cubic Li₆Pt₇Al₁₆ (Fm3̄m) was studied in DFT-r2SCAN, where its color coordinate difference a* − b* equals -10. Within DFT-r2SCAN, trigonal Li₇Zn₅Ge₃ (P3m1) is found to have a color coordinate difference a* − b* of 2. trigonal Pt₂Ga₂Sn (P3̄m1) (wavelength: 633, thickness: 10) was studied in DFT-PBEsol, where its color coordinate difference a* − b* equals -12. Within DFT-r2SCAN, cubic SrMoO₃ (Pm3̄m) is found to have a color coordinate difference a* − b* of -65. cubic CaYAl₄ (F4̄3m) was studied in DFT-r2SCAN, where its color coordinate difference a* − b* equals -8. cubic Laves phase CaAl₂ was studied in DFT-r2SCAN, where its color coordinate difference a* − b* equals 17. Within DFT-r2SCAN, cubic Zr₇ZnP₈ (Fm3̄m) is found to have a color coordinate difference a* − b* of -5. cubic NaAuSb (F4̄3m) was studied in DFT-r2SCAN, where its color coordinate difference a* − b* equals 5. Within DFT-r2SCAN, cubic ScCo (Pm3̄m) is found to have a color coordinate difference a* − b* of -2.